DFT results

tetragonal ZrLi4S4 [I-42m] | SevenNet-l3i5 (machine-learned potential) (remark: without LO-TO splitting) | highest zone-center phonon frequency 443 cm⁻¹